Simulation summary

When the band of the Si-O stretch of OH bonded to Mo and Si (mixed with the motion of the slab's own bonds; one mode per cell) at the reacting site before the step O-H* + O-MoCl4* → (O)2MoCl3* + HCl (earlier: MoCl5 binds at O-H and loses Cl as HCl) on amorphous SiO2 with 4.1 OH per nm² (1.5 nm² cell) is calculated with GGA-PBEsol (remark: not checked against measurements; one small patch, and a learned potential made the glass; less sure, as it couples to atoms that were held), the IR intensity per cell with the field normal to the surface is 52 km/mol. When InAs (F-43m) at a substitutional Sn doping level of 5.6×10²⁰ cm⁻³ (In-site dopant fraction x = 3.12%) (periodic dopant array, charge state q = 0, cell fixed to the undoped r2SCAN+rVV10 lattice, no SOC) is calculated with TASK on r2SCAN geometries (remark: not checked against measurements), the Fermi level position above the conduction band edge of the undoped host in the rigid-band approximation (RBA) at the same electron count is 1.256 eV and the rigid-band DOS at EF of the host at the same n-type carrier concentration is 3.1e+21 per eV per cm³. When an In atom (bonded to 4 O; 2.61 Å from the defect) at interstitial H (charge +1; as a hydroxyl; nearest metals In at 2.4 Å, Zn at 2.5 Å, Zn at 2.6 Å, In at 2.6 Å and Ga at 2.7 Å) in amorphous InGaZnO4 is calculated with HSE06 on r2SCAN geometries (remark: such values missed their lab check, which had only other elements; a learned potential made the glass), the ¹¹⁵In C_Q is -182 MHz. We ran rev-vdW-DF2 on one ruthenium atom incorporated on the tantalum sublattice of Al₃Ta at 1.3 Å below the aluminum-terminated (110) face and found that its vertical offset of Ru above the highest atoms of the clean substrate is -1.48 Å, its distance of Ru from the ideal lattice position is 0.22 Å, its distance from the ruthenium atom to its nearest aluminum neighbor is 2.48 Å, its Bader charge on Ru is -2.26 e and its largest host-lattice atomic displacement u_max is 0.08 Å. When a pair made of a carbon vacancy and a phosphorus substitutional on carbon in 4H-silicon carbide (4H polytype, charge +2, spin 1/2, on the quasi-cubic site of C and the quasi-cubic site of C, about C1 symmetry, nucleus: Si with 3 C at 1.87 to 1.91 Å and 1 Si at 2.63 Å, 3.31 Å from the atom with the most spin) is calculated with HSE (remark: the isotropic part lacks core polarization), the isotropic hyperfine interaction with the ²⁹Si nucleus is -26.0 MHz and the b(²⁹Si) (A∥ = a + 2b) is -8.63 MHz. We ran transition-state theory on RPBE//r2SCAN+rVV10 on the reaction N (adatom) + P (top layer) → N (top layer) + P (adatom) (an adatom's exchange into the top layer) on clean InP(110) surface (1.47 nm² simulation cell) (remark: not checked against measurements; its electronic state is in doubt) and found that its log10 of the rate constant in s⁻¹ from an intermediate at 400 °C is -0.6, its log10 of the rate constant in s⁻¹ from an intermediate at 550 °C is 1.9 and its log10 of the rate constant in s⁻¹ from an intermediate at 700 °C is 3.6. We ran transition-state theory on r2SCAN+rVV10 on the reaction [C2H5O]* + Hf(NEtMe)4 → NEtMe* + [C2H5O]Hf(NEtMe)3 (Hf(NEtMe)4 = tetrakis(ethylmethylamido)hafnium) at a full inhibitor layer of ethanol (bound by EtOH → C2H5O* + ½ H2; 6.7 per nm²) on clean (110) surface of tungsten (supercell area 1.48 nm², p_gas = 10 Pa) (remark: not checked against measurements; a structure isn't fully relaxed; an inhibitor lifts off the surface, over an unknown barrier; from a constrained structure, not a true saddle; with estimated vibrations) and found that its log10 A (s⁻¹), reaction from the adsorbed state, 250 °C is 9.4 and its log10 of the forward rate constant from the adsorbed state (s⁻¹) at 250 °C is -35.8. We ran LAK + Boltzmann transport with a constant mean free path on orthorhombic Ru₂Si (Pnma, orthorhombic) (r2SCAN-relaxed structure, b < a < c) (remark: the same calculation in r2SCAN missed its lab check; a component's sign depends on the scattering that is assumed) and found that its ordinary low-field Hall coefficient RH for B ∥ a at 295 K (negative for electrons) is 1.61 ×10⁻¹⁰ m³/C, its 295 K ordinary Hall coeff. (low field, B along b, − for electrons, + for holes) is 1.37 ×10⁻¹⁰ m³/C, its ordinary part of the weak-field Hall coefficient at 295 K for H//c (RH < 0 if electron-like) is -0.401 ×10⁻¹⁰ m³/C and its ordinary RH at 295 K (low-field limit, directional average, negative if electron-like) is 0.861 ×10⁻¹⁰ m³/C. When gaseous Ru(CO)4(PF3) (name: tetracarbonyl(trifluorophosphine)ruthenium) is calculated with r2SCAN-D4//ωB97X-D3(BJ) (remark: not checked against measurements), the IP_vert is 8.55 eV, the adiabatic ionisation energy is 7.69 eV, the adiabatic electron affinity (EA_a) is 1.09 eV and the first VDE of the corresponding monoanion is 2.39 eV. We ran r²SCAN on a free-standing 0.73 nm thick (111) film of Mo (Im-3m) (8 atomic layers, with 5.8 N atoms/nm² adsorbed in an ordered layer on the top face, 300 K, current along [1-21]) (remark: not checked against measurements) and found that its width-normalized ballistic conductance is 3.95 G₀/nm, its ballistic conductance per unit cross-sectional area is 0.420 ×10¹⁵ S/m², its ballistic G/A as a fraction of the bulk value is 0.352, its relative conductivity σ/σ_bulk (constant-τ approximation, same τ for both) is 0.119 and its ballistic conductance normalized to the clean-film value in the same crystallographic direction is 0.544. When the gas-phase reaction RhF5 → RhF4 + F is calculated with PBE0-D3(BJ) (remark: not checked against measurements), the heat of reaction, ΔH, at 298 K is 143.1 kJ/mol and the ΔS_rxn (298 K, 1 bar) is 130 J/(mol K). When a Si dangling bond (backed by three N) near the interface of Si3N4 on the polar faces of GaN (5.1 Å into the amorphous Si3N4 from interface 2, the N face, (000-1), of GaN against Si3N4, total charge 0, reaction: Si-H + HF → Si-F + H2) is calculated with r2SCAN + harmonic transition-state theory (remark: one path at one site in one model; only H's modes are counted; no tunnelling; not checked against measurements), the KIE (kH/kD) of the forward reaction at 125 °C is 2.9, the KIE (kH/kD) of the forward reaction at 400 °C is 2.0, the H/D KIE for the reverse step at 125 °C is 2.7 and the H/D KIE for the reverse step at 400 °C is 2.1. When the step c-[C(CH₂CH₃)CH₂CH₂CH₂CH₂](ad) → c-[C(CH₂CH₃)CH₂CH₂CH₂CH](ad) + H(ad) on the Si-terminated (011) facet of IrSi (b < a < c) is calculated with rev-vdW-DF2 (remark: this method missed its lab check), the activation energy from the adsorbed reactant is 0.97 eV. We ran r2SCAN ΔSCF on r2SCAN+rVV10 geometries on an N atom (bonded to N, and to Si of the surface) of intact adsorbed N2O on bare Si(100) slab with p(2×2) dimer buckling (θ = 0.85 nm⁻²) (remark: not checked against measurements; at best metastable, as a reacted form is lower) and found that its initial-state contribution to the N 1s core-level shift relative to N bonded to N in gas-phase N₂O is -1.83 eV. When a Zn atom (bonded to 4 O at 1.92 to 2.10 Å) in a-In–Ga–Zn–O with cation ratio In:Ga:Zn = 4:2:3 (defect-free, melt-quenched sample 2) is calculated with HSE06 on r2SCAN geometries (remark: such values missed their lab check; a learned potential made the glass), the ⁶⁷Zn NQCC (C_Q) is 28.1 MHz. We ran r2SCAN with HSE06 band edges on a nitrogen substitutional on oxygen in magnesium oxide (remark: this method missed its lab check on levels) and found that its zero-phonon line (ZPL) for electron capture at q = 0 is 3.91 eV, its reorganization energy for electron capture by the q = 0 defect is 1.15 eV, its mean phonon energy Eph for capture of an electron by the 0 charge state is 72 meV, its lower limit of the Huang-Rhys parameter for electron capture at q = 0 is 16.1, its classical electron capture barrier ΔEb (initial charge 0) is 1.65 eV and its FWHM at 300 K of the luminescence from electron capture by a centre of charge 0 is 0.72 eV. When the reaction CpH* → (Cp)* + H* on Rh(111) precovered with 7.9 CO per nm² (1.01 nm² cell) is calculated with harmonic transition-state theory on RPBE//rev-vdW-DF2 (remark: any barrier to entering the layer is left out), the log10 γ (reaction probability per gas-phase collision with the surface, no blocking by the layer, 300 °C) is -11.9. We ran r2SCAN+rVV10 on a gain peak (mostly the antisymmetric Si-N stretch of N bonded to Hf and two Si) in the infrared difference spectrum (after less before, reacting groups only, field normal to the surface, 20 cm-1 line width) of the step N-H* + Hf(OMe)4 → N-Hf(OMe)3* + MeOH on (0001) face of beta-Si₃N₄ carrying 6.0 NH₂ sites and 6.0 NH sites per nm² (slab model with a cell area of 1.5 nm²) (remark: not checked against measurements; the product may have lower forms) and found that its IR intensity gained per cell (single-line equivalent at equal height) is 52 km/mol. We ran r²SCAN on indium-doped wurtzite AlN (33.3% of cation sites) (fully relaxed, single Al₃₂In₁₆N₄₈ SQS, single domain) (remark: the same calculation in r2SCAN+rVV10 missed its lab check) and found that its piezoelectric strain coefficient d33 is 5.3 pm/V, its piezoelectric strain coefficient d31 is -2.5 pm/V, its piezoelectric strain coefficient d15 is -4.1 pm/V and its effective thin-film piezoelectric constant d33,f, clamped in plane, along c is 3.79 pm/V. When Si on O's site in monoclinic ZrO2 (P21/c) (on the 4e site with 3 Zr + 1 O neighbours at a mean 2.21 Å) is calculated with DD-RSH-CAM, the max. stable charge state q is 6 e and the minimum stable charge state is -4 e. When a silicon vacancy in zircon-type ZrSiO₄ (charge -1, spin 1/2, about C1 symmetry, nucleus: Zr with 8 O at 1.95 to 2.37 Å, 4.3 Å from the atom with the most spin) is calculated with DD-PBE0 on HSE06 geometries (remark: the state is in doubt; the isotropic part lacks core polarization), the b(⁹¹Zr) (axial hf coupling, A∥ = a + 2b) is -0.55 MHz. When a C atom (bonded to 1 C at 1.47 Å and 3 Si at 1.79 to 1.82 Å; bonded to the added C; 7.3 Å into the 4H-SiC from the interface) at interstitial C (charge -2; 6.5 Å into the 4H-SiC from the interface) in a stack of SiO2 on 4H-SiC(11-20) is calculated with HSE (remark: one small model of the interface), the ground-state intrinsic atomic orbital (IAO) charge on the carbon atom is -0.89 e. We ran rev-vdW-DF2 on substitutional Mo on the Si site 3.1 Å below the Ni-terminated δ-Ni₂Si(100) surface (indices refer to a cell with b < a < c) (remark: this method missed its lab check on pure metals; the clean slab may be magnetic) and found that its E_sub (Mo replacing Si, solid Mo and Si as references) is 2.77 eV. When CH₃CH on Cu(111) is calculated with rev-vdW-DF2 (remark: this method missed its lab check), the E_f (vs. CH₄(g), H₂(g)) is 2.47 eV. We ran PBEsol on HSE06 geometries on the gallium self-interstitial in gallium phosphide (charge +2, spin 1/2, about Td symmetry, nucleus: P with 4 Ga at 2.34 to 2.37 Å, 5.96 Å from the atom with the most spin, mean of 12 alike) (remark: the isotropic part lacks core polarization; in a test radical the isotropic part was over 25% off the all-electron value) and found that its isotropic component of the phosphorus-31 hyperfine tensor is 6.60 MHz and its axial hyperfine parameter b of phosphorus-31 (with A∥ = a + 2b) is 3.03 MHz. When the reaction Al(CH3CH(CH3)O)(N(CH3)2)2* → Al(CH3CH(CH3)O)(N(CH3)2)* + N(CH3)2* on Al-terminated Al3Ti(110) is calculated with optB88-vdW//rev-vdW-DF2 (remark: the same calculation in rev-vdW-DF2 missed its lab check), the activation energy from the adsorbed reactant is 0.66 eV and the ETS − E(gas-phase reactant) is -2.41 eV. When an O atom (neighbours Ga at 1.86 Å (which has 4 O), Zn at 1.92 Å (3 O), Zn at 2.13 Å (4 O), In at 2.29 Å (6 O); 2.5 Å from the defect) at an O vacancy (charge +2; the missing O was bonded to 1 Ga and 3 Zn; nearest metals Zn at 2.2 Å, Ga at 2.5 Å, Zn at 2.6 Å, Zn at 2.7 Å and Zn at 3.4 Å) in a-In–Ga–Zn–O with cation ratio In:Ga:Zn = 1:3:6 (broadened by 1 eV, energy scale aligned to the experimental peak of ZnO) is calculated with r2SCAN with half a core hole (remark: such values missed their lab check; a learned potential made the glass), the oxygen K-edge photoabsorption onset (defined by σ reaching 0.25 Mb) is 532.21 eV, the center of mass of the O K-edge XAS spectrum between 528 and 548 eV is 539.12 eV, the 1st peak energy in O K-XANES (of 3 peaks) is 534.6 eV, the O K-edge absorption peak energy (2nd of 3 peaks) is 540.2 eV and the position of the 3rd of 3 oxygen K-edge X-ray absorption peaks is 542.8 eV. We ran optB88-vdW//rev-vdW-DF2 on the reaction CHCCHCC* → CCCHCC* + H* on Al/Co-terminated CoAl(110) (remark: not checked against measurements) and found that its surface reaction energy ΔE, each adsorbate in its own cell is 0.27 eV. We ran optB88-vdW//rev-vdW-DF2 on the O-transfer step from adsorbed HCO to the Co(0001) surface, HCO* → CH* + O* (remark: the same calculation in rev-vdW-DF2 missed its lab check) and found that its activation energy from the adsorbed reactant is 0.67 eV. We ran r²SCAN on the Si atom adsorbed on the mixed Si–Ti termination of FeB-type TiSi(001) (ideal surface with the energetically preferred termination) (remark: not checked against measurements; this ideal face wouldn't be stable in equilibrium) and found that its jump attempt frequency across [010] in Vineyard's harmonic transition state theory is 13 THz and its magnitude of the imaginary frequency at the saddle point, across [010] is 3.5 THz. We ran harmonic transition-state theory on RPBE//rev-vdW-DF2 on *Ir(CH₂CHCH₂)(CO)₃ + *O → *Ir(CH₂CHCH)(CO)₃ + *OH on Ir(111) (remark: a bond is so stretched that an adsorbate may be little more than its pieces; a ligand is bound by another atom than usual) and found that its log10 of the forward rate constant in s⁻¹ at 200 °C, per site at unit coverages is -4.2, its log10 of the forward rate constant in s⁻¹ at 300 °C, per site at unit coverages is -1.3 and its log10 of the forward rate constant in s⁻¹ at 400 °C, per site at unit coverages is 0.7. We ran harmonic transition-state theory on optB88-vdW//rev-vdW-DF2 on the reaction Ti(N(CH3)2)2* → Ti(N(CH3)2)* + N(CH3)2* on Al-terminated γ-TiAl(110) (remark: the same calculation in rev-vdW-DF2 missed its lab check on barriers) and found that its lg(k_fwd/s⁻¹) at 200 °C is 0.4, its lg(k_fwd/s⁻¹) at 300 °C is 2.5, its lg(k_fwd/s⁻¹) at 400 °C is 4.0 and its log10 of the reverse rate coefficient in s⁻¹ per surface site at 300 °C, for unit coverages of the reacting species is 9.4.